Calculated properties

Task: estimate the transition-state theory on RPBE//r2SCAN+rVV10 result for the reaction O-SiH(NMe2)2* + H2O → O-SiH(NMe2)(OH)* + HNMe2 (co-reactant's ligand exchange; following O-H* + SiH(NMe2)3 → O-SiH(NMe2)2* + HNMe2; the grafted Si is bonded to one O of the surface) on SiO2(101) surface (α-cristobalite) bearing 4.9 OH/nm² as single silanols (lateral cell area of 1.63 nm²) (remark: r2SCAN+rVV10 missed its lab check on barriers; a higher saddle may lie on the way).
Answer: log10 of the rate of crossing the barrier in s⁻¹ (from the gas at 1 Torr, per free site, 100 °C) -13.1, log10 of the rate of crossing the barrier in s⁻¹ (from the gas at 1 Torr, per free site, 200 °C) -10.2, log10 of the rate of crossing the barrier in s⁻¹ (from the gas at 1 Torr, per free site, 300 °C) -8.3 and log10 of the rate of crossing the barrier in s⁻¹ (from the gas at 1 Torr, per free site, 400 °C) -6.9

Task: estimate the LAK on r2SCAN geometries result for a Zn atom (bonded to 4 O; to 5 O without the defect; 3.78 Å from the defect) at an O vacancy (charge +2; the missing O was bonded to 2 In and 1 Ga; nearest metals In at 2.4 Å, In at 2.5 Å, Ga at 2.9 Å, Ga at 3.0 Å and Zn at 3.1 Å) in amorphous InGaZnO4 of low density (5.53 g/cm³) (remark: such values missed their lab check; a learned potential made the glass).
Answer: quadrupole coupling C_Q of ⁶⁷Zn -22.3 MHz

Task: estimate the rev-vdW-DF2//r2SCAN+rVV10 result for the reaction AlMe3 → C3H8Al* + H* (by C-H scission; AlMe3 = trimethylaluminium) on bare Ru(0001) surface (slab cell with a surface area of 1.01 nm²) (remark: not checked against measurements; other bonds change too).
Answer: reaction energy (from the separated reactants to the adsorbed products) -2.65 eV

Q: What does r2SCAN meta-GGA give for Ba1 Nb4 O6 (P4/mmm, #123) (at the r2SCAN equilibrium geometry)?
A: The product ρλ of resistivity and mean free path (constant mean free path, along a) is 22.9 ×10⁻¹⁶ Ω m², the product ρλ of resistivity and mean free path (constant mean free path, along c) is 26.6 ×10⁻¹⁶ Ω m² and the product ρλ of resistivity and mean free path (constant mean free path, from the conductivity's mean over directions) is 24.0 ×10⁻¹⁶ Ω m².